Calculated properties

- HfSiO$_4$ glass, reaction Si-O + HBr → Si-Br + H-O of one molecule with one Si-O bond, at one 1.62 Å bond picked as typical, with the attacked Si bonded to 4 O, and the leaving O to 2 Si at an angle of 138° to the bond: r2SCAN on r2SCAN+rVV10 geometries (remark: not checked against measurements; a learned potential made the glass; the search is unsure in glasses with a metal) energy of the pre-reaction complex relative to the gas-phase molecule and the bare glass 0.58 eV
- Si–O bond cleavage in SiF$_3$-OSi(OH)$_3$ (a cluster model of SiO$_2$) by HF$_2$⁻ in aqueous solution, 4 further explicit waters, etchant at 1 mol/L, associative path: LC-ωPBE-D3(BJ)/SMD//B3LYP-D4 (remark: this method missed its lab check; the change with temperature is unreliable) log10 of the per-bond transition state theory rate in s⁻¹ at 80 °C in 1 M etchant 9.1
- ($\bar{1}$11)-oriented monoclinic HfO$_2$ with a bare surface, band of the Hf-O stretch of O bonded to Hf and Mo (mixed with the Mo-Cl stretch of Cl bonded to Mo; one mode per cell) at the reacting site after the step MoCl5 → MoCl4* + Cl*, 1.3 nm² cell: rev-vdW-DF2 (remark: the product may have lower forms) average interatomic distance in the bonds that stretch 2.221 Å
- 2H-WSe2 (space group P63/mmc), O on Se's site next to P on Se's site, 2H polytype, at the measured lattice, charge 0, C1 symmetry, local vibrational mode: the 2nd highest of 7: RPBE ν$_{harm}$ 474 1/cm
- N adatom on Cp-covered Mo(110) (2.3 Cp nm⁻²), 1.75 nm² cell: RPBE//rev-vdW-DF2 (remark: the same calculation in rev-vdW-DF2 missed its lab check on clean surfaces; the clean surface's cell may differ in width) ΔΔE_ads vs. clean surface (positive = weaker binding) 0.02 eV
- Ru(10-10) with 1.1 Cl per nm² on its terrace, etch step *RuO2 + *Cl → RuO2Cl(g) (the Ru is an adatom, and takes Cl from the terrace), 0.92 nm² cell: r2SCAN+rVV10 (remark: not checked against measurements; its electronic state is in doubt; r2SCAN+rVV10's magnetism here may be an artefact) barrier height 0.53 eV, reverse barrier from the adsorbed products 0.07 eV
- hydroxylated α-Al$_2$O$_3$(0001) with 15.3 bridging OH/nm², reaction O-Al(OiPr)2* + H2O → O-Al(OH)(OiPr)* + iPrOH (co-reactant's ligand exchange; following O-H* + Al(OiPr)3 → O-Al(OiPr)2* + iPrOH; the grafted Al is bonded to one O and two OH of the surface), 1.37 nm² cell: transition-state theory on HSE06-D3(BJ)//r2SCAN+rVV10 (remark: r2SCAN+rVV10 missed its lab check on barriers; the products lie above the transition state) log10(k/s⁻¹) from the adsorbed state at 300 °C 10.0, log10(k/s⁻¹) from the adsorbed state at 400 °C 10.4
- reaction O2* → 2 O* on Si-terminated HfSi(210) (axes b < c < a): harmonic transition-state theory on optB88-vdW//rev-vdW-DF2 (remark: the same calculation in rev-vdW-DF2 missed its lab check on barriers; it probably has a faster way to split; the saddle is mainly another motion than the bond's breaking) log₁₀ of the forward rate constant k$_f$ (s⁻¹) at 200 °C 12.0, log₁₀ of the forward rate constant k$_f$ (s⁻¹) at 300 °C 12.1, log₁₀ of the forward rate constant k$_f$ (s⁻¹) at 400 °C 12.2, log10 of the site-normalized backward rate constant in s⁻¹ at unit coverages, 300 °C -35.7, log10 γ at 300 °C, γ = reaction probability per gas-surface collision 0.0